First-principles data

HSE06+D3(BJ) gives C4H5NO4S in P-1 (biaxially strained by +2% in the (100) plane, cell otherwise fixed) a calculated minimum direct band gap of 4.965 eV.

HSE06@PBE predicts that NaNCO in R3m has a calculated minimum direct band gap of 6.062 eV.

hybrid DFT (HSE06) gives Ca2In3GaB4O14 in R3 a calculated minimum direct band gap of 4.445 eV.

DSH predicts that YCdAsO in P4/nmm (on the lattice of YZnAsO) has a calculated minimum direct band gap of 2.079 eV.

PBEsol+U gives 2H-YCuO2 a calculated minimum direct band gap of 3.120 eV.

GW (G₀W₀@HSE06) gives Pb5S2Se2Te in C2/m a calculated minimum direct band gap of 0.859 eV.

DFT (r2SCAN) predicts that Li2RaSiSe4 in I-42m has a calculated minimum direct band gap of 2.506 eV.

hybrid DFT (HSE06) gives NaZrPO5 in C2/c (+3.6% biaxial strain in the (001) plane) a calculated minimum direct band gap of 5.864 eV and a median of the energy distribution of optical transitions of 11.73 eV.

GW (G₀W₀@HSE06) predicts that C4H11NO2S in Pmn21 (+1.12% shear, axes [100] and [001]) has a calculated minimum direct band gap of 9.854 eV.

DD-r²SCANH predicts that Ba2PbS3 in P-3m1 has a calculated minimum direct band gap of 3.187 eV.

DFT (PBEsol) gives SrNiSO6 in P312 (biaxially strained by +1% in the (0001) plane, cell otherwise fixed) a calculated minimum direct band gap of 1.059 eV.

DFT (PBEsol) gives C8O4S2 in Pnnm a calculated minimum direct band gap of 1.306 eV.